DFT results

* monoclinic Rb2Zn2OS2 in C2/m, no. 12, neutral native O interstitial (O_i), 28-atom supercell: HSE06 calculated width of the largest electronic gap close to EF 3.214 eV, calculated highest occupied to lowest unoccupied eigenvalue gap 3.214 eV
* tetragonal NbMo8 intermetallic in I4/mmm, no. 139, (110)-oriented surface, 6.7 Å thick: LDA (remark: doubtful: it includes the strain energy of another functional's geometry) surface formation energy 3.46 J m⁻²
* hexagonal IrRh3Cu3 intermetallic in P63/m, no. 176, (0001)-oriented surface, 10.8 Å thick: HSE06 density of states N(E) averaged over approximately EF ± 0.2 eV 0.663 states/eV per atom
* tetragonal Pu4O4ICl3 in I4mm, no. 107: SevenNet-0 (machine-learned potential) bulk elastic modulus 28 GPa